First-principles data

compound	system	theory	remark	core-level Zn 2p3/2 binding-energy shift (relative to the substrate's own line) [eV]
amorphous InGaZnO₄ with 6.9 OH groups/nm²	Zn atom (bonded to 2 O of the surface) of the adsorbed product of the step O-H* + O-ZnEt* → (O)2Zn* + C2H6 (earlier: ZnEt2 binds at O-H and loses Et as C2H6), coverage 0.86 per nm²	HSE06 ΔSCF on r2SCAN+rVV10 geometries	its lab check passed, but had no case like this; one small patch, and a learned potential made the glass; the surface is metastable, as it has a lower form; the product may have lower forms	1.87